Calculated properties

formula & symmetry & case & functional & remark & result \\
\hline
abstraction reaction GeH$_4$ + CH$_3$ → GeH$_3$ + CH$_4$ in the gas phase & - & - & transition-state theory with Eckart tunneling on ωB97M-V//ωB97X-D3(BJ) & - & log₁₀ reaction probability per collision (100 °C, high-pressure limit) -5.0; log₁₀ reaction probability per collision (200 °C, high-pressure limit) -4.4; log₁₀ reaction probability per collision (300 °C, high-pressure limit) -3.9; log₁₀ reaction probability per collision (400 °C, high-pressure limit) -3.6 \\
oxygen vacancy near the a-Al$_2$O$_3$/a-InGa$_3$Zn$_2$O$_8$ interface & - & 0.8 Å into the amorphous InGa3Zn2O8 from interface 2, total charge +2, reaction: H in the O vacancy + H on a nearby anion → the vacancy + H2 & r²SCAN & one path at one site in one model; the reactants have a lower arrangement; only H's modes are counted; not checked against measurements & ΔZPE of the forward barrier for H -0.087 eV; ZPE correction to E$_a$,fwd with D in place of H -0.062 eV; ΔZPE‡_rev (H) -0.025 eV; ZPE(transition state) − ZPE(final state) for deuterium -0.018 eV; zero-point vibrational energy (ZPVE) correction to the energy of reaction, with H -0.062 eV; ΔZPE of reaction for D -0.044 eV \\
Cu (111), bare & - & reaction RuO4 → RuO3* + O* at a full inhibitor layer of trichloro(propyl)silane (bound by Si(nPr)Cl3 → SiC3H7Cl2* + Cl*; 2.0 per nm²), supercell area 1.48 nm², p$_{gas}$ = 10 Pa & transition-state theory on r2SCAN+rVV10 & not checked against measurements; from a constrained structure, not a true saddle; the inhibitors move aside, over an unknown barrier; the rate leaves out the wait in a deeper state, so may be far too fast; the top may be a constrained point on the way into the layer; with estimated vibrations & log10 of the site-normalised net rate (s⁻¹) at 150 °C, parallel reactions not considered 4.0; log10 of the site-normalised net rate (s⁻¹) at 250 °C, parallel reactions not considered 3.5; log10 of the site-normalised net rate (s⁻¹) at 350 °C, parallel reactions not considered 3.1 \\
underdense amorphous InGaZnO$_4$ of density 5.24 g/cm³ & - & O atom (bonded to 2 Ga and 1 Zn at 1.81 to 1.97 Å), non-defective cell, melt-quench realization 3 & r²SCAN & such values missed their lab check; a learned potential made the glass & C_Q(¹⁷O) 5.18 MHz; electric-field-gradient (EFG) asymmetry η 0.83 \\
C$_2$H$_5$* fragmentation step giving CH$_3$* + CH$_2$* on an Rh(211) slab & - & - & RPBE//rev-vdW-DF2 & - & transition-state energy relative to the adsorbed reactant 1.03 eV \\
Ta$_2$AlC & P6$_3$/mmc, #194 & copper interstitial migration & r²SCAN & not checked against measurements & migration energy in the (001) plane 0.91 eV; upper bound on the 3D migration barrier 8.10 eV; solution energy at the highest saddle point, relative to bulk Cu 1.60 eV \\
unsupported (-111) nanosheet comprising 6 cationic layers of m-ZrO$_2$ (P21/c) & - & bare, doped with 1 La for Zr and 1 interstitial H per 44 Å² cell, dopants in the middle layers & LDA on r2SCAN+rVV10 geometries & not checked against measurements & solution energy relative to hexagonal La$_2$O$_3$, H$_2$O and monoclinic ZrO$_2$ 0.430 eV per La; abs. change in face-to-face E$_{vac}$ offset (doped vs. undoped) 0.54 eV \\
individual Sr atom on substrate-free graphene with an isolated C monovacancy & - & - & rev-vdW-DF2 on r2SCAN+rVV10 geometries & not checked against measurements & E$_b$ for penetration through the sheet, from the landing site 7.06 eV \\
the reaction cyclo[CH2CH2CH2CH2CH2]* → cyclo[CH2CH2CH2CH2CH]* + H* on Ru/Si-terminated CsCl-type RuSi(110) & - & - & harmonic transition-state theory on optB88-vdW//rev-vdW-DF2 & the same calculation in rev-vdW-DF2 missed its lab check on barriers & lg(k$_{fwd}$/s⁻¹) at 200 °C 1.3; lg(k$_{fwd}$/s⁻¹) at 300 °C 3.3; lg(k$_{fwd}$/s⁻¹) at 400 °C 4.7; log10 of the reverse rate coefficient in s⁻¹ per surface site at 300 °C, for unit coverages of the reacting species 7.6; log10 of the reaction probability per gas-surface collision at 300 °C -7.7 \\
bilayer α-In$_2$Se$_3$ (tetrahedral sides facing away from each other) sliding from AbBcA BaCcB to AbBcA CbAaC stacking & - & biaxial strain of -1%, stacking sequence read from the bottom up, capital letters denote anions & optB86b-vdW & not checked against measurements; a layer's own planes slip at some shifts, so it may keep its form only by symmetry; sensitive to the choice of valence shells & formation energy of a shear domain wall within the FK model 0.663 eV/nm; Frenkel-Kontorova tensile soliton energy 1.235 eV/nm; width of a tensile domain wall in the Frenkel–Kontorova model 6.07 nm \\
gaseous Pb(OH)2 & - & name: dihydroxolead & ωB97X-D3(BJ) & - & Hirshfeld atomic charge of Pb 0.59 e; algebraically smallest sum of Hirshfeld atomic charges over one hydroxo ligand -0.30 e; highest Hirshfeld charge on an OH ligand -0.28 e \\
reaction Ta((CH3)3CN)(N(CH3)2)3* → Ta(N(CH3)2)3* + (CH3)3CN* on Si-terminated TaSi2(10-12) & - & - & rev-vdW-DF2 & this method missed its lab check & transition-state energy relative to the adsorbed reactant 1.12 eV; E$_{TS}$ − E(gas-phase reactant) -1.18 eV \\